| Formula | Space group | Functional | Remark | E_f [eV per atom] |
|---|---|---|---|---|
| calcium ferrite-type In2O4Sr | - | HSE06 hybrid DFT | - | -2.01 |
| CdPd7 | Fm-3m | PET-MAD-S 1.6 (machine-learned potential) | - | -0.16 |
| Ba2SeH2 | P-3m1 | r2SCAN meta-GGA | - | -1.31 |
| AgGaO2 | I-42d | GGA-PBEsol | - | -1.17 |
| BaAgGe3 | I4mm | HSE06 hybrid DFT | doubtful: it includes the strain energy of another functional's geometry | -0.32 |
| STa3Te | Cmcm | vdW-DF-cx | doubtful: it includes the strain energy of another functional's geometry | -0.50 |
| Pb3SeTe2 | Immm | DFT-LDA | - | -0.42 |
| CuIr2Rh2RuW2 | C222 | GGA-PBEsol | - | -0.17 |
| Ge4S5Se3 | Pm | HSE06+D3(BJ) | - | -0.32 |
| KNaS | P6_3/mmc | r2SCAN meta-GGA | - | -1.25 |
| CN2Zn | I-42d | PET-OMat-S (machine-learned potential) | - | -0.15 |
| HfPtSe3Te | P3m1 | r2SCAN+rVV10 | - | -0.97 |
| GeSe3Sr2 | P-3m1 | MS0 | - | -1.46 |
| Ge2NbSi4Ti2 | C222 | GGA-PBEsol | - | -0.60 |
| Ag2Te4W | I-42m | BEEF-vdW | - | 0.03 |
| Na2YSbSe4 | P2/m | r2SCAN meta-GGA | - | -1.36 |
| Cd2SnSSe2 | P3m1 | AM05 | doubtful: it includes the strain energy of another functional's geometry | -0.40 |
| CdCl6Rb2Sr | Fm-3m | r2SCAN+D3(BJ) | - | -2.21 |
| O6Sn2Zr | P-31m | r2SCAN meta-GGA | - | -2.43 |
| AgHg2InSe2S2 | Cm | optB88-vdW | - | -0.28 |
| BaBr2O4 | Ccce | PBEsol+D3(BJ) | doubtful: it relaxed to a cell whose proportions differ from the given one's by over 8% | -1.15 |
| YIrCoSi2 | I-4m2 | r2SCAN meta-GGA | - | -0.98 |
| MnTe5 | P2/m | AM05 | - | 0.01 |
| AlGaP2 | C2/m | GGA-PBEsol | - | -0.30 |